{"formula": "gas-phase reaction In(iBu)Cl2 → InCl2 + iBu", "xc": "CCSD(T)//PBE0-D3(BJ)", "remark": "not checked against measurements", "DH_298 (bond dissociation enthalpy) [kJ mol⁻¹]": 260.3}